Simulation summary

- Zr$_2$InC MAX phase (No. 194): r²SCAN states at the Fermi level per eV per atom of its element (Zr 4d) 0.40, states at the Fermi level per eV per atom of its element (In 5s) 0.032, states at the Fermi level per eV per atom of its element (In 5p) 0.12, states at the Fermi level per eV per atom of its element (C 2p) 0.029